Computed values

KCu3Te2 in C2/m was studied in r2SCAN, where its highest infrared-active longitudinal optical mode frequency equals 214 cm-1.
Within r2SCAN+U and HSE06, ZrTiMoO6 in Pc is found to have a highest infrared-active longitudinal optical mode frequency of 787 cm-1.
Within r2SCAN+U and HSE06, NiSnO3 in R3c is found to have a highest infrared-active longitudinal optical mode frequency of 700 cm-1.
Within r2SCAN and r2SCAN+rVV10, Ba2YScS5 in Cmc21 is found to have a highest infrared-active longitudinal optical mode frequency of 409 cm-1.
LuBi2O4Br in P4/mmm was studied in r2SCAN, where its highest infrared-active longitudinal optical mode frequency equals 548 cm-1.
FeSO3 in R-3 was studied in r2SCAN+U and HSE06, where its highest infrared-active longitudinal optical mode frequency equals 994 cm-1.
CaMnOSe in Cmc21 was studied in r2SCAN and HSE06, where its highest infrared-active longitudinal optical mode frequency equals 570 cm-1.
Na2HPO4 in P21/c was studied in r2SCAN, where its highest infrared-active longitudinal optical mode frequency equals 2772 cm-1.
Within r2SCAN+U and HSE06, AgCo(SeO4)2 in C2/m is found to have a highest infrared-active longitudinal optical mode frequency of 918 cm-1.
Within r2SCAN, Li2PdF6 in P42/mnm is found to have a highest infrared-active longitudinal optical mode frequency of 654 cm-1.
Within r2SCAN, Y2BeO4 in Pnma is found to have a highest infrared-active longitudinal optical mode frequency of 1091 cm-1.
YScO3 in P63cm was studied in r2SCAN, where its highest infrared-active longitudinal optical mode frequency equals 714 cm-1.
ZrSnO4 in I-4m2 was studied in r2SCAN, where its highest infrared-active longitudinal optical mode frequency equals 770 cm-1.
Within r2SCAN+U and HSE06, Ca2NiTe4O10Cl2 in P-1 is found to have a highest infrared-active longitudinal optical mode frequency of 827 cm-1.
Sr3Fe2(SeO3)6 in R-3c was studied in r2SCAN+U and HSE06, where its highest infrared-active longitudinal optical mode frequency equals 868 cm-1.
Within r2SCAN and HSE06, YbTaO4 in C2/c is found to have a highest infrared-active longitudinal optical mode frequency of 836 cm-1.